tetragonal Ta4RhAl (I422) by DFT-PBEsol (remark: without LO-TO splitting) => highest optical phonon frequency at Γ 438 cm⁻¹
2H-LiTaSe2 (P6_3/mmc) by optB88-vdW (remark: without LO-TO splitting) => highest optical phonon frequency at Γ 412 cm⁻¹
TiCrSb (Pnma) by DFT-r2SCAN (remark: doubtful; without LO-TO splitting) => highest optical phonon frequency at Γ 277 cm⁻¹
Zn2Al3GaTe8 (C2) by PET-OMAD-S (machine-learned potential) (remark: without LO-TO splitting) => highest optical phonon frequency at Γ 329 cm⁻¹
monoclinic SnPd2SbBi2 (Cm) by PET-MAD-S 1.6 (machine-learned potential) (remark: doubtful: it relaxed to a cell whose proportions differ from the given one's by over 8%; without LO-TO splitting) => highest optical phonon frequency at Γ 168 cm⁻¹
orthorhombic ordered Sn0.5Ge2.5C (Pmm2) by PET-OMat-S (machine-learned potential) (remark: without LO-TO splitting) => highest optical phonon frequency at Γ 650 cm⁻¹
orthorhombic TiAg6Al (Pmm2) by EAM (force field) (remark: without LO-TO splitting) => highest optical phonon frequency at Γ 221 cm⁻¹
MgP2O6 (C2/m) by DFT-PBEsol (remark: without LO-TO splitting) => highest optical phonon frequency at Γ 1245 cm⁻¹
CdSbAs (P3m1) by DFT-PBEsol (remark: without LO-TO splitting) => highest optical phonon frequency at Γ 167 cm⁻¹
trigonal CaGe2S3 (P-3m1) by HISS (remark: without LO-TO splitting) => highest optical phonon frequency at Γ 294 cm⁻¹
tetragonal Zr4FeIr3 (I4/mmm) by SevenNet-0 (machine-learned potential) (remark: without LO-TO splitting) => highest optical phonon frequency at Γ 182 cm⁻¹
orthorhombic Ti2Ag3Al3 (Pmmm) by MACE-MPA-0 (machine-learned potential) (remark: without LO-TO splitting) => highest optical phonon frequency at Γ 296 cm⁻¹
tetragonal SrPtPb6 (P4/mmm) by MACE-MPA-0 (machine-learned potential) (remark: without LO-TO splitting) => highest optical phonon frequency at Γ 85 cm⁻¹
tetragonal CsHBr2 (I4/mcm) by MACE-MPA-0 (machine-learned potential) (remark: without LO-TO splitting) => highest optical phonon frequency at Γ 770 cm⁻¹
orthorhombic Ti2BAs (Cmcm) by DFT-HSE06 (remark: without LO-TO splitting) => highest optical phonon frequency at Γ 595 cm⁻¹
VMnCoGe (P4mm) by DFT-PBEsol (remark: without LO-TO splitting) => highest optical phonon frequency at Γ 338 cm⁻¹
K2InBiI6 (R3) by DFT-r2SCAN (remark: without LO-TO splitting) => highest optical phonon frequency at Γ 107 cm⁻¹
Sc4Si5Ge3 (Cm) by PET-OMat-S (machine-learned potential) (remark: without LO-TO splitting) => highest optical phonon frequency at Γ 369 cm⁻¹
monoclinic AuNiS2 (P2/c) by PET-OMat-S (machine-learned potential) (remark: without LO-TO splitting) => highest optical phonon frequency at Γ 365 cm⁻¹
tetragonal CoPtRh3Al3 (P4mm) by DFT-HSE06 (remark: without LO-TO splitting) => highest optical phonon frequency at Γ 431 cm⁻¹
PbFI, isolated sheet, uniaxial ΔL/L0 = +1% along the in-plane direction orthogonal to a shortest lattice vector by SevenNet-0 (machine-learned potential) (remark: without LO-TO splitting) => highest optical phonon frequency at Γ 239 cm⁻¹
trigonal CoAuCuSn3 (P-3m1) by MACE-MPA-0 (machine-learned potential) (remark: without LO-TO splitting) => highest optical phonon frequency at Γ 211 cm⁻¹
monoclinic WPd2Ni2 (C2/m) by MACE-MPA-0 (machine-learned potential) (remark: without LO-TO splitting) => highest optical phonon frequency at Γ 217 cm⁻¹
hexagonal SnSSe (P6_3mc), biaxially strained by +1% in the (0001) plane by r2SCAN+D3(BJ) (remark: without LO-TO splitting) => highest optical phonon frequency at Γ 324 cm⁻¹